DFT results

According to r2SCAN meta-GGA, the recoil ejection of NH2 from the surface of GaN(10-10), with one NH2 on each top Ga and one H on each top N (kick along the outward normal to the group NH2 as a whole, which has 1 N-Ga bond to the surface and whose N lies 0.73 Å below the highest atom, 0.99 nm² cell at 0 K) has a length of the N-Ga bond anchoring it to the surface prior to recoil of 1.89 Å, a mean N-H bond length within the group before the kick of 1.02 Å, a total Bader charge of the group before recoil of -0.57 e, an atoms-in-molecules (AIM) charge on the kicked N before the impulse of -1.41 e and an average Bader charge on the bonded Ga neighbours prior to recoil of 1.63 e.